Simulation summary

| formula | symmetry | case | functional | remark | result |
|---|---|---|---|---|---|
| ZrSnSe4 | P2/m, monoclinic | two-dimensional (2D) nanosheet, 2-layer slab | r2SCAN+rVV10 | - | electronic density of states near the Fermi level (within about 0.2 eV) 0.171 states/eV per atom |
| Ni3Cu | Imm2 | (100) surface, 7.4 Å film | HSE06 | - | electronic density of states near the Fermi level (within about 0.2 eV) 0.229 states/eV per atom; spin polarisation near the Fermi level 32.60 %; largest atomic spin magnetic moment 0.971 μB |
| VCr7 | I4/mmm, tetragonal | (100) facet, 4.0 Å thick | r2SCAN | - | electronic density of states near the Fermi level (within about 0.2 eV) 1.201 states/eV per atom |
| Au5Ag2 | C2/c, monoclinic | (001) facet, 11.2 Å thick | rev-vdW-DF2 | - | electronic density of states near the Fermi level (within about 0.2 eV) 0.290 states/eV per atom |
| Ta10Nb3 | P-1 | (010) surface, 5.4 Å film | SG4 | - | electronic density of states near the Fermi level (within about 0.2 eV) 1.589 states/eV per atom |
| TaV2Ge6 | C222 | (001) surface, 6.6 Å film | HSE06 | - | electronic density of states near the Fermi level (within about 0.2 eV) 0.366 states/eV per atom; spin polarisation near the Fermi level -12.90 %; largest atomic spin magnetic moment 2.268 μB |
| RhCo3 | Pm-3m, cubic | (311) facet, 6.5 Å thick | PBEsol | - | electronic density of states near the Fermi level (within about 0.2 eV) 1.277 states/eV per atom; spin polarisation near the Fermi level -58.15 %; largest atomic spin magnetic moment 1.954 μB |
| NbRh2Al3 | P4/mmm, tetragonal | (110) facet, 6.2 Å thick | HSE06 | - | electronic density of states near the Fermi level (within about 0.2 eV) 0.490 states/eV per atom |
| BaFe2Si2 | I4/mmm, tetragonal | (101) facet, 3.8 Å thick | HISS | - | electronic density of states near the Fermi level (within about 0.2 eV) 0.316 states/eV per atom; largest atomic spin magnetic moment 2.773 μB |
| neptunium monoantimonide | Fm-3m, cubic | (001) facet, 12.2 Å thick | r2SCAN | - | electronic density of states near the Fermi level (within about 0.2 eV) 1.227 states/eV per atom; spin polarisation near the Fermi level 98.02 %; largest atomic spin magnetic moment 3.821 μB |
| V3Cr2Ru | P4/mmm | - | r2SCAN+rVV10 | - | electronic density of states near the Fermi level (within about 0.2 eV) 0.671 states/eV per atom |
| Pd2AsTe | P-6m2, hexagonal | (11-20) facet, 4.0 Å thick | WC | doubtful | electronic density of states near the Fermi level (within about 0.2 eV) 0.741 states/eV per atom |
| Nb3WMo2 | Cmmm, orthorhombic | (100) facet, 6.8 Å thick | r2SCAN+SOC | - | electronic density of states near the Fermi level (within about 0.2 eV) 1.087 states/eV per atom |
| FePt2 | I4/mmm | (101) surface, 13.2 Å film | PBEsol | - | electronic density of states near the Fermi level (within about 0.2 eV) 0.820 states/eV per atom; spin polarisation near the Fermi level -25.14 %; largest atomic spin magnetic moment 3.129 μB |
| La5PSe4 | I4/mmm | - | PBEsol | - | electronic density of states near the Fermi level (within about 0.2 eV) 0.494 states/eV per atom |
| Ba3LaO4 | C2/m | (010) surface, 3.8 Å film | r2SCAN+D3(BJ)-ATM | - | electronic density of states near the Fermi level (within about 0.2 eV) 0.354 states/eV per atom |